We ran PBE0-D3(BJ)//ωB97X-D3(BJ) on the gas-phase dissociative ionization e⁻ + W(CO)4(thf) → W(CO)3(thf) + CO⁺ + 2 e⁻ (thf: tetrahydrofuran) (remark: not checked against measurements) and found that its thermochemical threshold energy at 0 K is 15.99 eV.
We ran r2SCAN on PtCoO2 in R-3m (delafossite structure, in shear on (0001) along [0-110], other stresses relaxed) (remark: run without spin, though a magnetic state lies lower at the highest stress) and found that its stiffness of the softest long-wavelength acoustic wave (at 35% shear strain) is 35.3 GPa.
When polar Pca2₁ Hf0.5Zr0.5O2 containing Ca on 6.25% of cation sites together with compensating O-site vacancies on 3.12% of O sites (0% biaxially strained (111) film, disorder represented by a single Hf15Zr15Ca2O62 SQS, concerted polarization flip via Pbcm as the oxygens pass between cations from one side of their plane to the other) is calculated with r²SCAN+rVV10 (remark: this method missed its lab check; real films switch at far lower fields), the intrinsic coercive field from the path's steepest slope (forward) is 18.5 MV/cm and the intrinsic coercive field from the path's steepest slope (backward) is 17.8 MV/cm.
We ran harmonic transition-state theory on RPBE//rev-vdW-DF2 on the reaction Ru(CH2CHCHCH2)(PhEt)* → Ru(CH2CHCHCH2)* + PhEt* on Ru(10-15) precovered with 1.2 PhEt per nm² (1.69 nm² cell, PhEt: ethylbenzene) (remark: the barrier may be too high, as the path starts above the reactants' lowest state; the saddle has no imaginary mode on a rigid slab; may be too fast, as any rise to the separated fragments isn't counted) and found that its log10 of the reaction probability per collision from the gas (300 °C, if the layer doesn't block it) is -0.1.
We ran r2SCAN on V_O near the Al2O3/Al0.25Ga0.75N(0001) interface (2.7 Å into the amorphous Al2O3 from interface 1, the Ga face, (0001), of Al0.25Ga0.75N against Al2O3, total charge 0, reaction: the O vacancy + H2 → 2 H on its cations) (remark: one path at one site in one model; only H's modes are counted; not checked against measurements) and found that its zero-point correction to the forward barrier (with hydrogen) is -0.104 eV, its zero-point correction to the forward barrier (with deuterium) is -0.074 eV, its zero-point correction to the reverse barrier (with hydrogen) is -0.073 eV, its zero-point correction to the reverse barrier (with deuterium) is -0.051 eV, its zero-point correction to the reaction energy (with hydrogen) is -0.032 eV and its zero-point correction to the reaction energy (with deuterium) is -0.022 eV.
We ran LAK on r²SCAN geometries on an In atom (bonded to 5 O and 1 H; to 6 O without the defect; 2.00 Å from the defect) at an O vacancy holding one H (charge +1; as H on metal; the missing O was bonded to 1 In and 3 Zn; nearest metals Zn at 2.0 Å, In at 2.2 Å, Zn at 2.3 Å, In at 3.0 Å and Zn at 3.1 Å) in amorphous indium-zinc oxide (1:1 In:Zn) (remark: such values missed their lab check, which had only other elements; a learned potential made the glass; includes a lasting rearrangement of the glass) and found that its quadrupole coupling C_Q of ¹¹⁵In is -131 MHz.
When the band of the twist of CH2 bonded to C and Si (mixed with the rock of CH3 bonded to C; one mode per cell) at the reacting site after the step O-H* + Si(nPr)Cl3 → O-Si(nPr)Cl2* + HCl on hydroxylated α-Al2O3(0001), with 15.3 bridging OH per nm² (1.4 nm² cell) is calculated with r²SCAN+rVV10 (remark: such values missed their lab check in r2SCAN+rVV10; the product may have lower forms), the harmonic wavenumber is 1026 cm-1 and the harmonic wavenumber with D in place of H is 754 cm-1.
When an SnS-type monolayer of SiGeTe2 (Si and Te above, Ge and Te below) (relaxed from a polar start) is calculated with r2SCAN (remark: not checked against measurements; another form is lower than the polar one), the lattice constant along the armchair axis is 4.480 Å, the lattice constant along the zigzag axis is 4.120 Å, the thickness between its outer atomic planes is 2.86 Å, the polar displacement of the metals along the armchair axis is 0.405 Å and the electrostatic potential step (vacuum above minus below) is -0.210 V.
When the first transition state in the aqueous cleavage of the Ge-Si bond of GeH(OH)2-SiH3 (a cluster model of SiGe) by acid hydrolysis with H3O⁺ (3 further explicit waters, etchant at 1 mol/L, dissociative path; at this point: Ge-Si breaks and H transfer) is calculated with ωB97M-V/SMD//B3LYP-D4, the Ge-Si Wiberg bond order (bond to the leaving group) is 0.40, the intrinsic atomic orbital charge on the central Ge is 1.24 e and the intrinsic atomic orbital charge on the leaving Si is 0.55 e.
We ran HSE06 on r²SCAN+rVV10 geometries on polar Pca2₁ orthorhombic ZrO2 (biaxial strain +1% in the (011) film plane, domain-wall-free polarization switching through the t-phase) (remark: not checked against measurements) and found that its switching barrier is 43.6 meV per formula unit.
We ran PBEsol on r²SCAN geometries on palladium substituting for molybdenum in MoC in P-6m2 (remark: not checked against measurements) and found that its solution energy (against bulk Pd and bulk Mo) is 3.13 eV.
When the gas-phase dissociative electron attachment e⁻ + SbMe2(NHtBu) → SbMe2⁻ + NHtBu is calculated with r²SCAN-D4//ωB97X-D3(BJ) (remark: not checked against measurements), the thermochemical threshold energy at 0 K is 1.56 eV.
When the oxidation of the Si-Si bond in the SiGe cluster model Si(OH)3-Si(SiH3)2GeH3 by aqueous H2O2 (extra explicit H2O: 3, etchant: 1 mol/L, reaction type: multistep oxidation) is calculated with r²SCAN-D4/SMD//B3LYP-D4 (remark: this method missed its lab check; the change with temperature is unreliable), the log10 of the Eyring rate per bond in s⁻¹ (80 °C, 1 mol/L of etchant) is 2.9.
We ran RPBE//rev-vdW-DF2 on the reaction Al(iPr-amd)(CH3)2* → Al(CH3)2* + iPr-amd* on Co(0001) (iPr-amd: N,N'-diisopropylacetamidinate) (remark: the barrier may be far too high, as the path may not begin at the reactant's lowest pose; only an estimate, as no saddle converged; the reactant is unbound in this method, so this means little) and found that its activation barrier from the adsorbed reactant is 2.88 eV.
We ran transition-state theory on RPBE with r²SCAN+rVV10's prefactor on a lone Ag atom adsorbed on Al(111) with both in-plane lattice constants expanded by 3% (remark: not checked against measurements; only a scale, as the barrier is under 3 kT) and found that its rate per path of hopping in the easiest direction (25 °C) is 9.2e+10 s⁻¹, its rate per path of hopping in the easiest direction (100 °C) is 1.6e+11 s⁻¹, its rate per path of hopping in the easiest direction (250 °C) is 3.1e+11 s⁻¹ and its rate per path of hopping in the easiest direction (400 °C) is 4.4e+11 s⁻¹.
We ran HSE06 on r²SCAN geometries on the nearest metal to an H on metal at interstitial H (charge -1) in amorphous gallium-zinc oxide (1:2 Ga:Zn) (remark: such values missed their lab check; a learned potential made the glass; some sites include a lasting rearrangement of the glass; most sites probably have a lower form) and found that its size of the quadrupole coupling C_Q of ⁷¹Ga (mean over 7 sites where that is Ga) is 22.8 MHz, its size of the quadrupole coupling C_Q of ⁷¹Ga (lowest of 7 sites where that is Ga) is 7.2 MHz, its size of the quadrupole coupling C_Q of ⁷¹Ga (highest of 7 sites where that is Ga) is 33.3 MHz and its scatter (1σ) of the size of the quadrupole coupling C_Q of ⁷¹Ga (over 7 sites where that is Ga) is 10.4 MHz.
We ran PBEsol ΔSCF on r²SCAN+rVV10 geometries on an N atom (bonded to H, C and Si) of intact adsorbed SiH2(NHtBu)2 on Si(100)-p(2×2) (clean, buckled dimers) (adsorbed at a surface density of 0.42 × 10¹⁴ per cm²) (remark: not checked against measurements; at best metastable, as a reacted form is lower) and found that its core-level N 1s binding-energy shift (relative to N bonded to H, C and Si in gaseous SiH2(NHtBu)2) is -0.26 eV.
We ran HSE06 on an H-decorated N vacancy near the interface of Al0.25Ga0.75N grown pseudomorphically on GaN(0001) (1.0 Å into the Al0.25Ga0.75N from interface 1, the Ga face, (0001), of GaN against Al0.25Ga0.75N) (remark: one site in one model; a metastable level; the passivant doesn't stay bonded at the defect; this method missed its lab check) and found that its transition level above valence band of GaN (+2/+1) is 2.57 eV.
We ran r2SCAN on an added Cs atom in a-La2O3 (Fermi level at the middle of the band gap) (remark: not checked against measurements; a learned potential made the glass) and found that its most stable charge state is 1 e.
When an O atom (bonded to 3 In; 3.24 Å from the defect) at two interstitial H from a split H2 (charge 0; as one H on metal and a hydroxyl; the metals nearest to either H are Zn at 1.6 Å, Zn at 1.7 Å, In at 2.6 Å, Zn at 2.6 Å and In at 2.6 Å) in amorphous In-Zn oxide (In:Zn = 2:1) is calculated with LAK on r²SCAN geometries (remark: such values missed their lab check; a learned potential made the glass), the quadrupole coupling C_Q of ¹⁷O is 4.32 MHz.
We ran r2SCAN on an extra Mg atom in amorphous SiOCN with 11% H (charge 0, mean over cells) (remark: the glass is a bond-switching model) and found that its Bader charge of Mg (at the start of migration) is 1.71 e, its net spin moment (at the start of migration) is 0.0 μB, its distance from Mg to its nearest atom (at the start of migration) is 1.83 Å and its strain energy of the glass (at the start of migration) is 5.17 eV.
When an interstitial hydrogen atom paired with yttrium substituting for hafnium in HfSiO4 in I41/amd (charge -1, spin 1/2, about C1 symmetry, nucleus: O with 1 Si at 1.63 Å, 1 Hf at 2.09 Å and 1 Y at 2.41 Å, 1.9 Å from the atom with the most spin) is calculated with HSE06 (remark: this charge is never the stable one), the net p spin on the atom (in its PAW sphere) is 0.115 electrons.
When the gas-phase dissociative electron attachment e⁻ + SbCl2(NHtBu) → SbCl2⁻ + NHtBu is calculated with r²SCAN-D4//ωB97X-D3(BJ) (remark: not checked against measurements; a ground state's spin is unsure), the thermochemical threshold energy at 0 K is 0.78 eV.
When a Cl atom (in ClH2Si; bonded to Si; accepting 2 H bonds from O) of reacted SiH2Cl2 (split into ClH2Si (on O) and Cl (with no bond to the surface)) on AlN(0001) with OH (θ = 3/4) and H2O (θ = 1/4) coadsorbed on separate top-layer Al atoms (adsorbed at a surface density of 1.00 × 10¹⁴ per cm²) is calculated with HSE06 ΔSCF on r²SCAN+rVV10 geometries (remark: not checked against measurements; the slab has an unscreened polarization field; the surface is metastable, as it has a lower form; other products may be lower), the core-level Cl 2p3/2 binding-energy shift (relative to Cl bonded to Si in gaseous SiH2Cl2) is -2.11 eV.
We ran RPBE on diffusion of the Ni self-interstitial along the coincidence interface of Pnma NiSi(010) with Ta-terminated WC-type TaN(0001) (5:19 surface unit cells, twist angle 7.4°, in-plane strain in TaN of 3.5% and -3%) (remark: the same calculation in r2SCAN missed its lab check; an idealized interface; the defect's lowest form includes an antisite, and might come apart; a path might leave an antisite behind) and found that its migration barrier (along [100]) is 1.70 eV, its migration barrier (along [00-1]) is 1.70 eV, its migration barrier in the easiest direction minus the bulk's is -0.17 eV and its migration barrier in the easiest direction minus the bulk's, plus the segregation energy is -1.39 eV.
When an arsenic-site vacancy paired with zinc substituting for gallium in zinc-blende GaAs (total magnetization (μB): 1 for q = +1, 0 for q = 0, metastable minimum for q = 0) is calculated with r2SCAN (remark: one charge is never the lowest (negative U); one charge would lose its carrier to a band; this method missed its lab check), the transition level above valence band (+1/0) is -0.10 eV and the transition level below conduction band (+1/0) is 1.06 eV.
We ran LAK on r²SCAN geometries on a Ga atom (bonded to 5 O at 1.87 to 2.16 Å) in amorphous indium-gallium oxide (1:1 In:Ga) (melt-quench model no. 8, without defects) (remark: such values missed their lab check; a learned potential made the glass) and found that its quadrupole coupling C_Q of ⁷¹Ga is -17.4 MHz.
We ran r²SCAN+rVV10 on the etch step *GaF2 + HF(g) → *GaF2-F + H (on 1 N) (HF splitting its H-F bond) on GaN(0001), with three F for every four top Ga atoms (1.05 nm² cell) (remark: not checked against measurements; the polar slab has an unscreened field) and found that its adsorption energy before reaction (negative if bound) is -1.29 eV.
When the reaction Al* + F* + Al(CH3)3(g) → Al(CH3)* + AlF(CH3)2(g) at a top Al atom (originally bonded to 6 F) on six-coordinate site of α-AlF3(01-12) (cell area 1.92 nm²) is calculated with RPBE//r²SCAN+rVV10 (remark: not checked against measurements), the reaction energy of the ligand's uptake is 0.00 eV.
When gaseous SeO2 (name: selenium dioxide) is calculated with binary-encounter-Bethe (BEB) theory on G0W0 levels//ωB97X-D3(BJ) (remark: not checked against measurements), the electron energy at the peak of the ionization cross section is 87 eV.
We ran r²SCAN with semicore states on an O atom (bonded to 1 In and 2 Ga at 1.85 to 2.08 Å) in amorphous In-Ga oxide (In:Ga = 1:5) (defect-free, quenched sample 3) (remark: such values missed their lab check; a learned potential made the glass) and found that its quadrupole coupling C_Q of ¹⁷O is 5.41 MHz.
We ran r²SCAN on r²SCAN+rVV10 geometries on a surface Si atom (bonded to 4 Ni and Si, and to Cl and W of the adsorbate; 0.1 Å above the adsorbate-free surface's top heavy atom) beside intact adsorbed WCl5 on clean NiSi(010) (Pnma setting, b the shortest axis) (adsorbed at a surface density of 0.89 × 10¹⁴ per cm²) (remark: the thin slab distorts; the surface is metastable, as it has a lower form; at best metastable, as a reacted form is lower) and found that its Bader charge of Si (ground state) is 0.60 e and its Bader charge of Si (with the core hole, counting its charge) is -0.15 e.